{"compound": "hexagonal TiB2(0001) covered by cubic YIr2(111)", "method": "r2SCAN+rVV10", "work of separation [J/m²]": 5.73, "shortest distance across [Å]": 2.29, "contact potential [eV]": -2.71}
{"compound": "MgTiO3(10−14) (ilmenite structure)–Ir(111) interface", "method": "r2SCAN+rVV10", "spacing [Å]": 1.84}
{"compound": "triclinic Nb2Se9(001)/chalcopyrite MgGeAs2(001) junction", "method": "r2SCAN+rVV10 with HSE06 band edges", "valence offset (film less substrate) [eV]": 0.01, "conduction offset (film less substrate) [eV]": -0.01}
{"compound": "Sb(0001) on Al2O3(01−12) (corundum structure)", "method": "r2SCAN+rVV10", "remark": "this method failed a lab check: a work of adhesion's change between two substrates", "work of separation [J/m²]": 0.43, "work of adhesion (at most twice the metal's surface energy) [J/m²]": 0.43, "contact angle [degrees]": 65}
{"compound": "Pd on Ge(110)", "lab value": "Pd on Ge: Schottky barrier for electrons = 0.463 eV (single crystal, (111) face, 2.5e+15 carriers per cm³, 298 K, Sb-doped n-type, mean of Gaussian distribution over contacts, C-V)", "method": "r2SCAN with HSE06 band edges", "electron barrier [eV]": 0.69, "hole barrier [eV]": -0.04}
{"compound": "GaP/In0.25Al0.75P heterojunction, (110) orientation, at the in-plane lattice constant of In0.25Al0.75P", "method": "HSE06 + SOC", "electron barrier from the first layer into the second [eV]": -0.327, "hole barrier from the first layer into the second [eV]": 0.493, "calculated first layer's gap [eV]": 2.039, "calculated second layer's gap [eV]": 2.205}
{"compound": "P6/mmm NbAu2(10-10) on Cmc21 Ag2GeS3(100)", "method": "r2SCAN+rVV10 with HSE06 band edges", "remark": "this method failed a lab check: a barrier's change between two metals on one substrate", "electron barrier [eV]": 0.61, "hole barrier [eV]": 1.01}
{"compound": "Hf2Ni in contact with AlGaSb2(110)", "method": "r2SCAN with HSE06 band edges", "remark": "this method failed its lab check", "electron barrier [eV]": 0.33, "hole barrier [eV]": 0.52}
{"compound": "4H-SiC/a-Lu0.7Hf0.3O1.65 interface", "method": "dielectric-dependent PBE0", "remark": "a learned potential made the glass", "calculated insulator gap [eV]": 5.794}
{"compound": "TiCu in contact with GaP(110)", "method": "DFT (r2SCAN)", "interface energy [J/m²]": -0.38}
{"compound": "GaS/SnSe bilayer", "method": "r2SCAN+rVV10 with HSE06 band edges", "remark": "this method failed a lab check: barrier for holes", "hole barrier from the lower sheet into the upper [eV]": 2.122}
{"compound": "cubic Cs2TeCl6(110) covered by orthorhombic Ag2BaSnS4(001)", "method": "r2SCAN+rVV10", "work of separation [J/m²]": 0.23, "shortest distance across [Å]": 2.83, "interface dipole [eV]": 0.88}
{"compound": "P212121 BaGeO3(001) on I-42d CuGaTe2(110)", "method": "r2SCAN+rVV10 with HSE06 band edges", "valence offset (film less substrate) [eV]": -3.26, "conduction offset (film less substrate) [eV]": 1.05}
{"compound": "orthorhombic BiTaO4(100) covered by hexagonal YCu5(10-10)", "method": "r2SCAN+rVV10", "shortest distance across [Å]": 2.06}
{"compound": "Nb2O5(111) (B-type pentoxide structure)–Ir(111) interface", "method": "r2SCAN+rVV10", "remark": "this method failed a lab check: a work of adhesion's change between two substrates", "work of separation [J/m²]": 1.29, "work of adhesion (at most twice the metal's surface energy) [J/m²]": 1.29, "contact angle [degrees]": 124}
{"compound": "monolayer InSe on Pb(111)", "method": "r2SCAN+rVV10 with HSE06 band edges", "remark": "this method failed a lab check: a barrier's change between two contacts, against spectra", "electron barrier [eV]": 0.076, "hole barrier [eV]": 2.336}
{"compound": "ZrN(001) (rock salt structure)–Ta(110) interface", "method": "r2SCAN+rVV10", "work of separation [J/m²]": 3.32, "work of adhesion (at most twice the metal's surface energy) [J/m²]": 3.32, "contact angle [degrees]": 81, "spacing [Å]": 2.19}
{"compound": "tetragonal AuI(001) covered by cation-ordered rock-salt Li3NbO4(100)", "method": "r2SCAN+rVV10", "work of separation [J/m²]": 0.28, "shortest distance across [Å]": 3.30, "interface dipole [eV]": -0.01}
{"compound": "IrSi in contact with Si(110), with interfacial In", "method": "r2SCAN with HSE06 band edges", "remark": "this method failed its lab check", "electron barrier [eV]": 0.67, "hole barrier [eV]": 0.45}
{"compound": "cubic MnO(100)/wurtzite-stannite Cu2MgSiS4(110) junction", "method": "r2SCAN+rVV10 with HSE06 band edges", "valence offset (film less substrate) [eV]": -0.04, "conduction offset (film less substrate) [eV]": -0.14}
{"compound": "In0.125Ga0.875As0.8125Sb0.1875/In0.1875Al0.3125Ga0.5As heterojunction, (001) orientation, at the in-plane lattice constant of GaAs", "method": "HSE06 + SOC", "electron barrier from the first layer into the second [eV]": 0.230, "hole barrier from the first layer into the second [eV]": 0.441, "calculated first layer's gap [eV]": 0.878, "calculated second layer's gap [eV]": 1.550}
{"compound": "InP0.8125Sb0.1875/AlAs0.3125Sb0.6875 heterojunction, (001) orientation, at the in-plane lattice constant of InP0.8125Sb0.1875", "method": "HSE06 + SOC", "electron barrier from the first layer into the second [eV]": 0.827, "hole barrier from the first layer into the second [eV]": -0.141, "calculated first layer's gap [eV]": 0.810, "calculated second layer's gap [eV]": 1.496}
{"compound": "As in place of Ge or Si at the interface of PtSi(110) on Si0.5Ge0.5(111)", "system": "1.25×10¹⁴ per cm²", "method": "hybrid DFT (HSE06)", "remark": "a nearly equal site gives another shift; the Fermi level reaches a band edge; a lone dopant may differ; an idealized interface; the same calculation in r2SCAN failed its lab check", "shift of the electron barrier (doped less clean) [eV]": -0.07}
{"compound": "cubic CdSe(110) covered by cubic Pd13Te3(110)", "method": "r2SCAN+rVV10", "shortest distance across [Å]": 2.46, "interface dipole [eV]": 0.22}